Calculations on Sr4Nb3SbO14 in Cm with DFT (LDA) (remark: doubtful: it includes the strain energy of another functional's geometry) yield an energy of mixing from Sr2Nb2O7 and Sr2Sb2O7 in the Cmc21 structure of -7.387 meV/atom.